Simulation summary

According to PBE+D3(BJ), Na₃LiI₄ [R3̄m, rhombohedral] has a frequency of the lowest Γ-point optical mode (negative values denote imaginary frequencies) of 16.40 cm-1. At the CHGNet 0.3.0 (machine-learned potential) level, TiSiC₂ [P6₃mc, hexagonal] shows a frequency of the lowest Γ-point optical mode (negative values denote imaginary frequencies) of -53.44 cm-1. According to MACE-MPA-0 (machine-learned potential), Hf₃ZrCN₃ [I4mm, tetragonal] has a frequency of the lowest Γ-point optical mode (negative values denote imaginary frequencies) of 115.3 cm-1. At the r²SCAN level, hunchunite (Au₂Pb) (-0.8% biaxial strain parallel to (001)) shows a frequency of the lowest Γ-point optical mode (negative values denote imaginary frequencies) of -26.14 cm-1. At the PET-MAD-S 1.6 (machine-learned potential) level, WNb₃Si₄ [Pm, monoclinic] (remark: doubtful: it relaxed to a cell whose proportions differ from the given one's by over 8%) shows a frequency of the lowest Γ-point optical mode (negative values denote imaginary frequencies) of 126.2 cm-1. At the PBE level, PbSn [R-3m] (+3% biaxial strain in the (10-10) plane) shows a frequency of the lowest Γ-point optical mode (negative values denote imaginary frequencies) of 21.44 cm-1. According to r2SCAN+D3(BJ), CaF2 [Fm-3m] (remark: doubtful) has a frequency of the lowest Γ-point optical mode (negative values denote imaginary frequencies) of 280.7 cm-1. At the PET-OMat-S (machine-learned potential) level, TiMoN₂ [P4/mmm, tetragonal] shows a frequency of the lowest Γ-point optical mode (negative values denote imaginary frequencies) of -284.3 cm-1. According to vdW-DF-cx, MgZnO₂ [P4/mmm, tetragonal] (-3% biaxial strain parallel to (001)) has a frequency of the lowest Γ-point optical mode (negative values denote imaginary frequencies) of 183.8 cm-1. According to PET-OMAD-S (machine-learned potential), C₃Hf₃N₈ [Imm2, orthorhombic] has a frequency of the lowest Γ-point optical mode (negative values denote imaginary frequencies) of -150.5 cm-1. At the SevenNet-l3i5 (machine-learned potential) level, TaMoC₂ [Pmm2, orthorhombic] shows a frequency of the lowest Γ-point optical mode (negative values denote imaginary frequencies) of 80.79 cm-1. At the SevenNet-0 (machine-learned potential) level, Zr3TiSe8 [Pmm2] (remark: doubtful: it relaxed to a cell whose proportions differ from the given one's by over 8%) shows a frequency of the lowest Γ-point optical mode (negative values denote imaginary frequencies) of 29.26 cm-1. At the PBE level, Cu₂InGaO₄ [P6̄m2, hexagonal] (+0.75% [0001] uniaxial strain) shows a frequency of the lowest Γ-point optical mode (negative values denote imaginary frequencies) of 28.37 cm-1. According to LDA, InGaAlSb3 [P3m1] has a frequency of the lowest Γ-point optical mode (negative values denote imaginary frequencies) of 34.34 cm-1. According to PBEsol, HfTa₂C₃ [I4/mmm, tetragonal] has a frequency of the lowest Γ-point optical mode (negative values denote imaginary frequencies) of 139.4 cm-1. According to MACE-MPA-0+D3(BJ) (machine-learned potential), In3Ga2AlSb6 [Cm] has a frequency of the lowest Γ-point optical mode (negative values denote imaginary frequencies) of 33.41 cm-1. According to LDA, α-cristobalite GeO₂ has a frequency of the lowest Γ-point optical mode (negative values denote imaginary frequencies) of 84.56 cm-1. According to PBEsol, LiFeN [P6₃mc, hexagonal] (-0.75% [0001] uniaxial strain) has a frequency of the lowest Γ-point optical mode (negative values denote imaginary frequencies) of 64.12 cm-1. At the PET-OMAD-S (machine-learned potential) level, CuPt-ordered GaAlAs₂ [R3m, rhombohedral] (uniaxially strained by +3.6% along [0001], zero transverse strain) shows a frequency of the lowest Γ-point optical mode (negative values denote imaginary frequencies) of 64.79 cm-1. At the WC level, C15 ScAl2 [Fd-3m] (+3% biaxial strain in the (001) plane) shows a frequency of the lowest Γ-point optical mode (negative values denote imaginary frequencies) of 139.9 cm-1. At the PET-OMat-S (machine-learned potential) level, GeFe₂O₄ [I4̄2m, tetragonal] (remark: not the ground state; doubtful: it relaxed to a cell whose proportions differ from the given one's by over 8%) shows a frequency of the lowest Γ-point optical mode (negative values denote imaginary frequencies) of 116.7 cm-1. According to bond-order (force field), CdZnTe₂ [P4̄m2, tetragonal] (-0.5% [100] uniaxial strain) has a frequency of the lowest Γ-point optical mode (negative values denote imaginary frequencies) of 89.09 cm-1. At the PET-MAD-S 1.6 (machine-learned potential) level, SiGe [Pmma] (-1.2% biaxial strain in the (100) plane) shows a frequency of the lowest Γ-point optical mode (negative values denote imaginary frequencies) of 109.2 cm-1. At the PBE level, MgZn2Se3 [Pmm2] shows a frequency of the lowest Γ-point optical mode (negative values denote imaginary frequencies) of 41.51 cm-1. At the CHGNet 0.3.0 (machine-learned potential) level, TiMnO₄ [Pmn2₁, orthorhombic] (remark: not the ground state) shows a frequency of the lowest Γ-point optical mode (negative values denote imaginary frequencies) of -85.23 cm-1. At the MACE-MPA-0 (machine-learned potential) level, δ′-NbN (+1% [0001] uniaxial strain) shows a frequency of the lowest Γ-point optical mode (negative values denote imaginary frequencies) of 184.9 cm-1. According to EAM (force field), AuCu₂ [P3̄m1, trigonal] has a frequency of the lowest Γ-point optical mode (negative values denote imaginary frequencies) of 78.30 cm-1. At the PBE level, a two-dimensional (2D) nanosheet of Sb₂Se₂Te (in-plane εxx = εyy = +4.5%) shows a frequency of the lowest Γ-point optical mode (negative values denote imaginary frequencies) of 30.66 cm-1. At the PBEsol level, a two-dimensional (2D) nanosheet of PdTe₂ (in-plane εxx = εyy = -1%) shows a frequency of the lowest Γ-point optical mode (negative values denote imaginary frequencies) of 62.89 cm-1. According to PET-MAD-S 1.6 (machine-learned potential), In₄PAs₂Sb [R3m, rhombohedral] has a frequency of the lowest Γ-point optical mode (negative values denote imaginary frequencies) of 33.50 cm-1. At the PBEsol level, Al3PAs2 [Imm2] (-1% uniaxial strain along [010]) shows a frequency of the lowest Γ-point optical mode (negative values denote imaginary frequencies) of 91.10 cm-1, an average high-frequency dielectric constant of 9.109 and a static refractive index n(0) averaged over directions of 3.018. At the PET-OMAD-S (machine-learned potential) level, Ga₂AlAs₃ [Imm2, orthorhombic] shows a frequency of the lowest Γ-point optical mode (negative values denote imaginary frequencies) of 72.05 cm-1.